Pt-Zn compound Pt<sub>5</sub>Zn<sub>3</sub> [Cmmm], (010) facet
functional: r2SCAN meta-GGA
surface energy σ: 1.78 J m⁻²

lutetium manganese oxide (Lu<sub>2</sub>Mn<sub>3</sub>O<sub>7</sub>) [Pnnm]
functional: r2SCAN meta-GGA
atomic volume: 12.1 Å³ per atom